DFT results

r²SCAN predicts that Ta2MoTc [Fm-3m, no. 225] has a mean atomic volume of 16.3 Å^3/atom. HSE06, as a correction to r2SCAN gives an Y3Ge6N11(100) slab [P4bm, no. 100] (remark: a learned potential puts a cut that couldn't be used 0.36 J/m² lower; the crystal distorts in a learned potential) a HSE06 electron affinity of 1.70 eV and a HSE06 E_vac − E_VBM at the most stable surface of 5.77 eV. r²SCAN gives Mn5Ga3 [Cmmm] a K0 of 79 GPa. r2SCANh gives FeSi-type OsSi [P2_13, no. 198] an E_f of -0.46 eV atom⁻¹. In the lab, it shows a formation enthalpy of -65.2 kJ/mol, or -0.338 eV/atom (298 K).